Simulation summary

MgBeZn4S6 (Cm), +2% uniaxial strain along [100] by DFT-r2SCAN → CBM effective mass 0.25 mₑ
AlGeTaO6 (No. 102), +3% uniaxial deformation along [001] by DFT-PBEsol → CBM effective mass 0.69 mₑ
cesium sodium aluminum iodide Cs2NaAlI6 (No. 164) by DFT-PBEsol → CBM effective mass 0.47 mₑ
lead zirconium titanium oxide Pb2ZrTiO6 (No. 25) by DFT-PBEsol (remark: doubtful) → CBM effective mass 1.03 mₑ
scandium gallium bromide ScGaBr6 (No. 225) by LAK (remark: doubtful) → CBM effective mass 0.46 mₑ
SbGaCl6 (No. 5) by rev-vdW-DF2 → CBM effective mass 1.36 mₑ
SrGe2I6 (No. 12), biaxially strained by +1% in the (001) plane by DFT (LDA) → CBM effective mass 0.43 mₑ
Pb3CdS2Se2 (No. 166) by DFT-PBEsol → CBM effective mass 0.21 mₑ
ordered ZnS0.25Se0.75 (No. 38), -0.5% uniaxial deformation along [010] by DFT-r2SCAN → CBM effective mass 0.15 mₑ
C6H6INO (No. 4), P = 1 GPa by r²SCAN+D3(BJ) (remark: doubtful) → CBM effective mass 4.16 mₑ
ScCuP2Se6 (No. 163) by r²SCAN+D3(BJ) → CBM effective mass 1.28 mₑ
SiH3F (No. 14) by DFT (LDA) → CBM effective mass 0.85 mₑ